First-principles data

vdW-DF-cx predicts that rutile vanadium dioxide (remark: doubtful: it includes the strain energy of another functional's geometry) has a formation energy of -2.60 eV atom⁻¹. When VO2 (P42/mnm) is measured, the formation enthalpy is -713 kJ/mol (tetragonal).
SevenNet-0 (machine-learned potential) gives rosiaite-type lead metaantimonate a formation energy of -1.47 eV atom⁻¹.
LDA gives spinel iron orthogermanate (remark: doubtful: it includes the strain energy of another functional's geometry) a formation energy of -1.50 eV atom⁻¹.
LDA gives Zr2TiN3 (Immm) (remark: doubtful: it includes the strain energy of another functional's geometry) a formation energy of -2.35 eV atom⁻¹.
r2SCAN predicts that ordered AlSb$_{0.25}$As$_{0.75}$ (P$\bar{4}$3m, #215) has a formation energy of -0.51 eV atom⁻¹.
r2SCAN+rVV10 predicts that Ge4STeSe2 (Pm) has a formation energy of -0.17 eV atom⁻¹.
MACE-MPA-0 (machine-learned potential) predicts that TaNbAsP (Pc) has a formation energy of -0.73 eV atom⁻¹.
optB88-vdW gives Hf3AsPS3 (P-6) a formation energy of -1.29 eV atom⁻¹.
MACE-MPA-0 (machine-learned potential) predicts that Cs$_{6}$Cl$_{5}$Br (Cmmm, #65) has a formation energy of -1.99 eV atom⁻¹.
PBEsol predicts that ZrTiNi8As4 (Cmmm) has a formation energy of -0.55 eV atom⁻¹.
PBEsol predicts that Mg6SeSTe4 (Cm) has a formation energy of -0.96 eV atom⁻¹.
SevenNet-l3i5 (machine-learned potential) gives yttrium orthoaluminate (R32, #155) a formation energy of -3.08 eV atom⁻¹. When YAlO3 (perovskite, Pnma) is measured, the formation enthalpy is -3.7589 eV/atom (298 K).
PBEsol predicts that GeSiCSn (R3m, #160) has a formation energy of 0.37 eV atom⁻¹.
PBEsol predicts that PtAg$_{3}$ (Pm$\bar{3}$m, #221) has a formation energy of 0.01 eV atom⁻¹.
SevenNet-l3i5 (machine-learned potential) predicts that KScO2 (R-3m) has a formation energy of -2.77 eV atom⁻¹.
r2SCAN predicts that cubic BAs (F-43m) has a formation energy of -0.11 eV atom⁻¹.